First-principles data

| crystal | system | theory | remark | result |
|---|---|---|---|---|
| GaN capped with SiO2 on its polar surfaces | Ga atom (bonded to 3 N at 1.97 to 2.12 Å and 1 Ga at 2.63 Å; 1.8 Å from the defect's centre; 6.2 Å into the GaN from the interface at the Ga face (0001) of GaN) at an N vacancy (charge -1; 5.9 Å into the GaN from the interface at the N face (000-1) of GaN) in a stack | r2SCAN ΔSCF on HSE06 geometries | atoms' shifts narrowly missed their lab check; one small model of the interface | defect-induced shift in the Ga 2p binding energy of the same atom -0.76 eV |
| H-MoSTe-on-MoSe2 bilayer (AbA CbC, upper layer S-Mo-Te from the interface outward) | site order bottom to top, uppercase = anion, coherently strained layers | HSE06 on r2SCAN+rVV10 geometries | not checked against measurements | calculated band gap E_g 0.88 eV |
| adsorbate-free anatase TiO2(101) | ordered monolayer of the thiol C11H24OS (R-SH → RS* + H*, R = 11-hydroxyundecyl, H* on a surface anion), molecular coverage 3.45 nm⁻², 2 per periodic cell | r2SCAN+rVV10 on rev-vdW-DF2 geometries | not checked against measurements; protons moved, so the layer isn't quite the equation's product | grafting energy per molecule from the vapour onto the ungrafted surface (favourable when negative) -1.75 eV |
| a-InZnO (In:Zn = 1:5) | Zn atom (bonded to 4 O; 1.98 Å from the defect) at an O vacancy (charge +2; the missing O was bonded to 4 Zn; nearest metals Zn at 2.0 Å, Zn at 2.4 Å, Zn at 2.4 Å, Zn at 2.5 Å and Zn at 3.2 Å) | r2SCAN | not checked against measurements; a learned potential made the glass; includes a lasting rearrangement of the glass; without the cell's charged background, about 0.2 eV higher per unit of positive charge; with the core hole its sign may differ | initial-state contribution to the Zn 1s binding energy shift from the average over Zn atoms in the defect-free film 0.25 eV; initial-state Zn 1s core-level binding energy shift relative to the same atom in the defect-free structure 0.34 eV |
| (2×2)-O/Ru(0001) (0.25 ML, hcp hollow) | surface Ru atom (bonded to H, O and 9 Ru; 1.1 Å below the adsorbate-free surface's top heavy atom; one of 6 alike) beside reacted trisilylamine (split into H4NSi3 (on O and Ru) and 5 × H (on Ru)), surface coverage 0.99 nm⁻² | r2SCAN on r2SCAN+rVV10 geometries | other products may be lower | ground-state Bader charge of Ru 0.28 e; QTAIM charge of Ru in the presence of the core hole, including the hole's charge -0.04 e |
| bare Rh(111) | surface Rh atom (bonded to 9 Rh, and to O of the adsorbate; 0.1 Å above the adsorbate-free surface's top heavy atom) beside intact adsorbed HCOOH, coverage 1.01 per nm² | PBEsol ΔSCF on r2SCAN+rVV10 geometries | at best metastable, as a reacted form is lower | Rh 3d5/2 core-level binding energy (CLBE, Fermi-level reference, aligned to one measured peak) 307.06 eV; ΔBE(Rh 3d5/2) vs. the substrate peak -0.16 eV |
| amorphous InGaZnO4 cooled from the melt at 270 K/ps | O atom (bonded to 1 In and 3 Ga; 3.57 Å from the defect) at interstitial H (charge -1; as H on metal; nearest metals In at 1.7 Å, Zn at 3.0 Å, Ga at 3.2 Å, Zn at 3.4 Å and Zn at 3.5 Å) | HSE06 on r2SCAN geometries | such values missed their lab check; a learned potential made the glass; usually not the lowest form at this charge | ¹⁷O quadrupole coupling C_Q (eQV_zz/h) 2.43 MHz |
| amorphous In-Zn oxide (In:Zn = 1:1) | In atom (bonded to 6 O; 3.51 Å from the defect) at interstitial H (charge -1; as a hydroxyl; nearest metals Zn at 2.0 Å, In at 2.4 Å, In at 2.7 Å, In at 2.7 Å and In at 3.0 Å) | HSE06 on r2SCAN geometries | such values missed their lab check, which had only other elements; a learned potential made the glass; metals trap two of the electrons, and in HSE06 such forms are almost never as stable as charge +1 | ¹¹⁵In quadrupolar coupling constant C_Q 196 MHz |
| H_ad–Co_W complex, free-standing 2H-phase WS2 single layer | - | HSE06 | such sites, shapes and spins missed their lab check | minimum Co–S distance for defect charge -1 2.20 Å; Bader charge of Co for the defect in charge state -1 0.58 e; minimum H–S distance for defect charge -1 1.35 Å; H height above the top atomic layer in charge state -1 1.11 Å; Bader charge of H for the defect in charge state -1 -0.02 e; total magnetic moment (spin only) in charge state -2 0.0 μ_B |
| a free-standing (-111) film of 2 cation layers cut from monoclinic (P21/c) ZrO2 | in-plane lattice relaxed, with areas as cut, bare | HSE06 on r2SCAN+rVV10 geometries | not checked against measurements | surface energy σ (mean of both faces) 0.94 J/m^2; excess energy over the monoclinic bulk crystal (space group P21/c) 647.2 meV per cation; unsigned vacuum potential jump ΔV_vac between opposite faces 0.00 eV |
| hexagonal SiC (4H, P6₃mc) with 1.0×10²¹ N atoms/cm³ occupying 2.08% of the C positions | r2SCAN cell dimensions of the dopant-free crystal, periodic neutral dopants, k site 4-fold coordinated by Si, local point group 3m, spin-orbit effects excluded | HSE06 on r2SCAN geometries | not checked against measurements; another form is close in energy, and other methods may prefer it | doping-induced valence band edge shift (aligned at the host cores) -0.045 eV; remaining spectral weight at the top of the valence band 98 %; atom-projected weight of N at the valence band edge E_V 0.7 %; CBM energy of the doped crystal relative to the pristine CBM, after alignment at the host cores -0.110 eV; spectral weight retained by the conduction band edge 99 %; CBM weight on N 1.9 % |
| aluminum arsenide | ruthenium replacing aluminum (RuAl), defects of charge +1 at 1 × 10²⁰ cm⁻³, no scattering by free electrons or holes | HSE06 (partly with r2SCAN force constants) + T-matrix and Boltzmann transport | the same calculation in r2SCAN missed its lab check on dopants that give free carriers; the defect's scattering is probably a little low | mean defect scattering rate of 0.5 THz phonons 0.017 ns⁻¹; mean defect scattering rate of 1 THz phonons 0.30 ns⁻¹; mean defect scattering rate of 1.5 THz phonons 2.2 ns⁻¹; mean defect scattering rate of 2 THz phonons 18 ns⁻¹; mean defect scattering rate of 3 THz phonons 46 ns⁻¹; mean defect scattering rate of 4 THz phonons 39 ns⁻¹ |